Calculated properties

## ferroelectric orthorhombic hafnium dioxide, pair made of carbon at the oxygen position and magnesium at the hafnium position, charge +1, spin 1/2, on the O site with 3 Hf at a mean 2.10 Å, about C1 symmetry, nucleus: Hf with 7 O at 2.10 to 2.29 Å, 2.99 Å from the atom with the most spin
DD-PBE0 on HSE06 geometries results
remark: the electron may be partly the host's own; the isotropic part lacks core polarization
isotropic ¹⁷⁷Hf hyperfine coupling a: 37.5 MHz
axial ¹⁷⁷Hf hyperfine coupling b (A∥ = a + 2b): 1.98 MHz